crystal & symmetry & case & experimental value & theory & remark & result \\
\hline
GaSCl & P2₁/m & - & - & r2SCAN+D3(BJ) & doubtful & lattice parameter along the a axis 5.357 Å \\
CdZn₅S₄Se₂ & P3m1 & +2.25% [0001]/[112̄0] shear strain & - & HSE & - & computed lowest direct bandgap 2.452 eV; energy relative to the unstrained structure 0.837 meV/atom; shear stress 0.544 GPa \\
TaTiN & P3̄m1 & - & - & HSE & - & DOS near EF (about ±0.2 eV) 0.262 states/eV per atom \\
orthorhombic OsB₂ & Pmmn & -1% (001) biaxial strain & - & HSE & - & DOS near EF (about ±0.2 eV) 0.131 states/eV per atom; energy relative to the unstrained structure 4.286 meV/atom; mean biaxial stress (tension positive) -7.751 GPa \\
Na₂Ga₂S₃Se & C2 & - & - & HISS & without LO-TO splitting & top zone-centre optical mode 389 cm^-1 \\
wurtzite BeTe & - & +1.2% (0001) biaxial strain & unstrained BeTe (zinc blende, F-43m): smallest direct gap 4.1 eV (300 K, optical reflection) & GGA-PBEsol & - & computed lowest direct bandgap 2.590 eV \\
Hf₃Co₆Al₂In & Immm & - & - & r²SCAN & - & avg. distance from In to its 8 NNs 2.686 Å \\
GaAl₃N₄ & C2/m & -0.5% (001) biaxial strain & - & r²SCAN & - & energy relative to the unstrained structure 0.837 meV/atom; mean biaxial stress (tension positive) -2.918 GPa \\
TiCr₅Ga₂ & P4̄m2 & - & - & vdW-DF-cx & - & DOS near EF (about ±0.2 eV) 0.809 states/eV per atom \\
CuAg₄Sn & C2/m & - & - & HSEsol & - & volume 16.9 Å3/atom \\
GaAlN₂ & P4/nmm & +3% [110]/[001] shear strain & - & LDA & - & energy relative to the unstrained structure 6.466 meV/atom; shear stress 7.869 GPa \\
In₅GaP₄Sb₂ & C222 & - & - & LDA & - & volume 26.6 Å3/atom \\
Mn2FeGa & P4/mmm & - & - & BEEF-vdW & doubtful; without LO-TO splitting & top zone-centre optical mode 301 cm^-1 \\
MgScZr & P4/nmm & - & - & MACE-MPA-0 (machine-learned potential) & without LO-TO splitting & top zone-centre optical mode 215 cm^-1 \\
Na₂LiO₃ & Cm & - & - & LDA & doubtful: it includes the strain energy of another functional's geometry & enthalpy of formation -1.40 eV per atom \\
Lu₄Ir₂AgAuC₂ & I4/mmm & - & - & r²SCAN & - & lowest Γ-point phonon frequency excluding acoustic modes (imaginary reported as negative) -27.44 cm^-1 \\
In₂Al₂NSb₃ & P3m1 & - & - & HSE & - & lowest Γ-point phonon frequency excluding acoustic modes (imaginary reported as negative) 30.26 cm^-1 \\
C40 VSi₂ & P6₂22 & +1.5% [112̄0]/[11̄00] shear strain & - & r²SCAN & - & lowest Γ-point phonon frequency excluding acoustic modes (imaginary reported as negative) 158.3 cm^-1 \\
Ta₂Cu & I4/mcm & - & - & r²SCAN & - & theoretical density 14.86 g/cm3; average nearest-neighbour interatomic distance 2.576 Å; lattice parameter along the a axis 6.295 Å; lattice constant c 4.799 Å; average nearest-neighbor distance at the 10-coordinate Cu site 2.611 Å \\
InGa4PAs4 & R3m & - & - & r2SCAN+D4 & - & enthalpy of formation -0.41 eV per atom \\
Al3BN2P2 & P-4m2 & at 8 GPa & - & optB88-vdW & - & computed lowest direct bandgap 0.624 eV \\
Pt₂CdGa₂ & P3̄m1 & - & - & HSE & - & computed band gap 0.00 eV \\
NdRhIn₂ & Cmcm & - & - & GGA-PBEsol & - & DOS near EF (about ±0.2 eV) 1.540 states/eV per atom; spin polarization around the Fermi energy 74.76 %; highest spin magnetic moment among all atomic sites 3.186 μ_B \\
CuAg & P-6m2 & on the lattice of PtAg & - & WC & - & DOS near EF (about ±0.2 eV) 0.320 states/eV per atom; Fermi velocity averaged over the Fermi surface 11.43 10⁵ m/s \\